Computed values

HSE06+D3 predicts that C7 Cl5 N1 (Pc, no. 7) has a density of 1.786 g/cm³, a mean distance to the nearest neighbour of 1.458 Å, a lattice constant a of 3.970 Å, a lattice constant b of 7.905 Å, a lattice constant c of 16.66 Å and a β of the conventional cell of 101.6 °.

mTASK predicts that B1 Te1 (Fmm2, no. 42) (remark: doubtful) has a mean electron effective mass of 0.37 electron masses.

hybrid DFT (HSE06) predicts that Al2 Ga4 P1 Sb5 (P3m1, no. 156) (uniaxially strained by +1.5% along [1-100]) has a theoretical smallest direct gap of 0.340 eV.

BLYP gives 1T-palladium diselenide (remark: doubtful: it includes the strain energy of another functional's geometry) a formation energy of -0.1 eV per atom.

DFT (r2SCAN) predicts that Ta4Mo3Ir (Pmmm) (+0.8% biaxial strain in the (001) plane) has a longest distance from Ta to its first shell of neighbours of 2.806 Å and a strain normal to the (001) plane of -0.764 %.

hybrid DFT (HSE06) gives Cr3Ru7 (C2/m) a density of states within about 0.2 eV of the Fermi level of 0.781 states/eV per atom.

hybrid DFT (HSE06) predicts that K2InSbI6 (R3) has a volume of 47 Å³ per atom.

DFT (LDA) predicts that Ge1 Mn5 (P-62m, no. 189) has a theoretical band gap of 0.0 eV.

DFT-PBEsol predicts that Hg2 S1 Te1 (P4/mmm, no. 123) has a volume of 24 Å³ per atom.

DFT-PBEsol predicts that Co2 Ge2 Y1 (I4/mmm, no. 139) has a volume of 15 Å³ per atom.

DFT-PBEsol predicts that Lu1 S4 Te2 Y3 (P1, no. 1) (Cm-type ordering) has an energy relative to the C2 order of 0.297 meV/atom.

hybrid DFT (HSE06) predicts that Cu4 Ge1 Se6 Si1 Te2 Zn2 (Pm, no. 6) has a theoretical smallest direct gap of 0.889 eV.